Calculations on ScMg2CSb (P4/mmm) with DFT (r2SCAN) yield a ρλ figure of merit along the worst transport axis of 90.9 ×10⁻¹⁶ Ω m². Calculations on Cu3Ga2 (C2/m) with DFT (r2SCAN) yield an ε1 at 633 nm of -16 and an imaginary permittivity ε″ at 633 nm of 17. With DFT (r2SCAN), we obtain for Sr6Rh2Au (P-31m) an electron occupation of the 4d subshell per rhodium atom of 9.2, a centroid of the occupied Rh 4d PDOS (EF = 0) of -1.48 eV, an electron occupation of the 5d subshell per gold atom of 9.9 and a centroid of the occupied Au 5d PDOS (EF = 0) of -4.66 eV. Calculations on NbVB3 (Cmcm) with DFT (r2SCAN) yield an absorption cross section per unit volume of a small sphere in water from 400 to 700 nm of 15 μm²/μm³ and an absorption cross section per unit volume of a small sphere in water from 700 to 1350 nm of 4.6 μm²/μm³. With DFT (r2SCAN), we obtain for KBaPdF6 (Cm) a magnetic moment per atom of 0.0 μB per atom. Calculations on Fr2TlYI6 (Fm-3m) with r2SCAN+rVV10 yield an average Bader volume per Fr atom of 52.3 Å3, an average Bader volume per Tl atom of 29.7 Å3, an average Bader volume per Y atom of 15.6 Å3 and an average Bader volume per I atom of 56.4 Å3. With hybrid DFT (HSE06), we obtain for Cs3AlH6 (Fm-3m) a calculated bandgap energy of 3.4 eV. Calculations on Hf5O2N5 (C2/m) with DFT (r2SCAN) yield a calculated bandgap energy of 0.0 eV. Calculations on K3GaCl6 (Cmc21) with r2SCAN+rVV10 yield an average Bader volume per K atom of 21.6 Å3, an average Bader volume per Ga atom of 11.0 Å3 and an average Bader volume per Cl atom of 37.1 Å3. Calculations on TaPt3Cu (C2/c) with DFT (r2SCAN) yield a perceptual lightness L* of 79, an a* coordinate in CIELAB color space of -1, a CIE b* of 3 and a CIELAB chroma of 3. With DFT (r2SCAN), we obtain for rubidium hexaboride (Pm-3m) a visible transmittance T_vis at a film thickness of 10 nm of 96 % and an avg. Im ε_inter for λ from 800 to 2500 nm of 8.2. Calculations on Tl2UPu2S6 (C2/m) with r2SCAN+rVV10 yield an electron occupation of the 6s subshell per thallium atom of 1.9, an occupied Tl 6s band center relative to the valence band maximum of -5.12 eV, an electron occupation of the 6p subshell per thallium atom of 0.8, an electron occupation of the 6d subshell per uranium atom of 2.3, an electron occupation of the 5f subshell per uranium atom of 2.8 and an occupied U 5f band center relative to the valence band maximum of -1.25 eV.